compound	system	method	remark	result
Ga–Sb bond cleavage in Ga(OH)₂(H₂O)-SbH₂ (a cluster model of GaSb) by H₃PO₄ in aqueous solution	1 M etchant, 3 more waters treated explicitly, bond from the metal to the incoming group forms first	ωB97M-V/C-PCM//B3LYP-D4	this method missed its lab check; in ωB97M-V/SMD it lies below a neighboring minimum, so is no barrier from that side; the vibrations don't confirm a saddle; includes the metal's uptake of water; the metal may hold too few waters	Gibbs energy of the third transition state relative to the separated reactants (Ga-Sb breaks, 25 °C) 10.4 kJ/mol
Si-N bond breaking by H2O (aqueous, Si3N4 cluster model Si(NHSiH₃)(NH₂)₂-NHSiH₃)	neat H₂O, associative path, 3 added explicit H₂O	PBE0-D3(BJ)/SMD//B3LYP-D4	this method missed its lab check; in ωB97M-V/SMD it lies below a neighboring minimum, so is no barrier from that side	Gibbs energy of the third transition state relative to the separated reactants (H transfer, 25 °C) 30.5 kJ/mol
Si-N bond breaking by acid hydrolysis (H₃O⁺ in water, Si3N4 cluster model Si(NH₂)₂(OH)-NHSiH₃)	1 M etchant, 2 more waters treated explicitly, associative channel	DLPNO-CCSD(T)/CBS//B3LYP-D4 plus ωB97M-V/SMD solvation	this method missed its lab check; in ωB97M-V/SMD it lies below a neighboring minimum, so is no barrier from that side	Gibbs energy of the third transition state relative to the separated reactants (Si-O forms, 25 °C) -43.7 kJ/mol
aqueous cleavage of the Si-As bond of SiH2(OH)-AsH2 (a cluster model of arsenic-doped silicon) by acid hydrolysis with H3O⁺	1 M etchant, 3 more waters treated explicitly, associative channel	r²SCAN-D4/SMD//B3LYP-D4	this method missed its lab check; the vibrations don't confirm a saddle; probably too high, as the hydronium must stay beside the bond	Gibbs energy of the third transition state relative to the separated reactants (Si-As breaks and H transfer, 25 °C) 50.8 kJ/mol
nucleophilic cleavage by F⁻ of the Si–N bond in the Si(NH₂)₂(OH)-NHSiH₃ cluster model of Si3N4 in aqueous media	1 M etchant, 6 more waters treated explicitly, associative channel	ωB97M-V/SMD//B3LYP-D4	this method missed its lab check; in ωB97M-V/SMD it lies below a neighboring minimum, so is no barrier from that side	Gibbs energy of the third transition state relative to the separated reactants (Si-N breaks and H transfer, 25 °C) 40.2 kJ/mol
the aqueous cleavage of the Si-N bond of SiF3-NHSi(CH3)3 (a cluster model of SiCN) by OH⁻	3 further explicit waters, etchant at 1 mol/L, associative path	ωB97M-V/C-PCM//B3LYP-D4	this method missed its lab check; in ωB97M-V/SMD it lies below a neighboring minimum, so is no barrier from that side	Gibbs energy of the third transition state relative to the separated reactants (H transfer, 25 °C) -23.7 kJ/mol
aqueous-phase hydrolysis of the Si-Ge linkage by water in the SiF₃-Ge(SiH₃)₃ cluster representing SiGe	neat H₂O, associative path, 3 added explicit H₂O	ωB97M-V/SMD//B3LYP-D4	this method missed its lab check; in ωB97M-V/SMD it lies below a neighboring minimum, so is no barrier from that side	Gibbs energy of the third transition state relative to the separated reactants (H transfer, 25 °C) 35.7 kJ/mol
aqueous Y-O scission with F⁻ as the etching species (YF₂(H₂O)-OY(OH)₂(H₂O) cluster for Y₂O₃)	1 M etchant, 3 more waters treated explicitly, bond from the metal to the incoming group forms first	r²SCAN-D4/SMD//B3LYP-D4	this method missed its lab check; in ωB97M-V/SMD it lies below a neighboring minimum, so is no barrier from that side; includes the metal's uptake of water; the metal may hold too few waters; forms with a further bridge, which can be much lower, were left out	Gibbs energy of the third transition state relative to the separated reactants (Y-O breaks, 25 °C) -50.5 kJ/mol